Computed values

bare InP(110), etch step COF2(g) → COF (on 1 P) + F (on 1 In) (COF2 breaking its C-F bond), 1.47 nm² cell; r2SCAN+rVV10 (remark: the adsorbed state is a chemically bound adduct; the path starts from an adduct); ΔZPE_ads (before reaction) -0.01 eV
Br-Ge(100) surface (2×1, 1 Br on each dimer atom), etch step (*Ge)2(*GeBr)GeBr + Br2(g) → (*Ge)(*GeBr)GeBr2 + *GeBr (Br2 breaking the Ge-Ge back bond), 1.28 nm² surface cell; r2SCAN+rVV10; zero-point vibrational energy (ZPVE) correction to the pre-reaction adsorption energy 0 eV; zero-point term in the energy of reaction, referenced to the separated reactants 0.02 eV
hydroxylated α-Al₂O₃(0001) with 15.3 bridging OH/nm², reaction O-H* + Ni(iPr-amd)2 → O-Ni(iPr-amd)* + HiPr-amd (first ligand exchange; iPr-amd = N,N'-diisopropylacetamidinato), 1.37 nm² surface cell; r2SCAN+rVV10; zero-point vibrational energy (ZPVE) correction to the adsorption energy of the reactant before it reacts 0.02 eV; ZPE correction to the reaction energy, separated reactants → separated products 0.02 eV
amorphous Si₃N₄ terminated with 4.3 F atoms and 4.3 NH groups per nm², etch step (*N)SiF3 + ClF3(g) → *N(ClF2) + SiF4(g) (ClF3 breaking the last Si-N back bond; once the site has reacted with 2 HF), reacting Si initially has nearest neighbors F at 1.57, 1.58 and 1.58 Å and N at 1.67 Å and loses its bond to the one at 1.67 Å, 1.16 nm² cell; r2SCAN+rVV10 (remark: one patch of a glass that a learned potential made; one site of one small amorphous model; the surface is metastable, as it has a lower form); zero-point vibrational energy (ZPVE) correction to the pre-reaction adsorption energy 0.02 eV
TiN(111), with a full layer of O in the places of the next N, and H on one O in three, reaction O-H* + TiCl4 → O-TiCl3* + HCl (first ligand exchange), 0.93 nm² surface cell; r2SCAN+rVV10; zero-point vibrational energy (ZPVE) correction to the adsorption energy of the reactant before it reacts 0.01 eV
fluorine-terminated m-ZrO₂(1̄11) with a F surface density of 18.0 nm⁻², ligand transfer F* + SiCl4 → Cl* + SiFCl3, which hands Cl to a top Zr atom (originally bonded to 5 F and 3 O; already with 2 Cl in place of as many F), 1.33 nm² surface cell; r2SCAN+rVV10 (remark: the starting surface has a lower form; the surface is metastable, as it has a lower form); ΔZPE_ads (before reaction) 0.01 eV; ZPE correction to the reaction energy (separated reactants → separated products) 0.01 eV
a-SiO₂ with a surface fluorine concentration of 4.1 at./nm², etch step (*O)SiF3 + H(g) → *OH + SiF3(g) (H• breaking the last Si-O back bond, from the O side; once the site has reacted with 1 HF), Si centre, initial bonds to F/F/F/O of 1.56/1.57/1.57/1.61 Å, 1.61 Å bond ruptured, surface supercell of 1.45 nm²; r2SCAN+rVV10 (remark: one patch of a glass that a learned potential made; one site of one small amorphous model; the surface is metastable, as it has a lower form); zero-point vibrational energy (ZPVE) correction to the pre-reaction adsorption energy 0.03 eV; ZPE correction to the reaction energy (separated reactants → separated products) 0.21 eV
hydroxylated HfO₂(1̄11) of the monoclinic phase, with 2.3 terminal and 2.3 bridging OH groups per nm², reaction O-H* + SiH3Cl → O-SiH3* + HCl (first ligand exchange), 1.31 nm² supercell; r2SCAN+rVV10; ΔZPE of adsorption prior to reaction 0.09 eV